Calculated properties

According to r2SCAN+rVV10, Zn(acac)2 adsorbed on α-cristobalite SiO2(101) with 4.9 single silanols per nm² (non-dissociative adsorption, θ = 0.61 nm⁻²) has a deformation energy of the surface of 0.22 eV, a deformation energy of the adsorbate of 0.06 eV, an interaction energy of the deformed adsorbate and surface of -1.58 eV and a nonlocal dispersion term of the adsorption energy of -0.50 eV. At the r2SCAN+rVV10 level, Cl adsorbed on Si(110):H, one H per top Si atom (coverage of 0.80 nm⁻²) (remark: a bond of the surface opens) shows a deformation energy of the surface of 2.17 eV, an interaction energy of the deformed adsorbate and surface of -3.92 eV, a nonlocal dispersion term of the adsorption energy of -0.07 eV, a zero-point energy change on adsorption of 0.03 eV and a highest harmonic wavenumber of the adsorbate of 509 cm-1. At the r2SCAN+rVV10 level, Al(NMe2)3 adsorbed on fluorinated α-Al2O3(0001), with 15.3 bridging F per nm² (non-dissociative adsorption, θ = 0.73 nm⁻²) shows a deformation energy of the surface of 0.00 eV, a deformation energy of the adsorbate of 0.03 eV, an interaction energy of the deformed adsorbate and surface of -0.64 eV and a nonlocal dispersion term of the adsorption energy of -0.51 eV.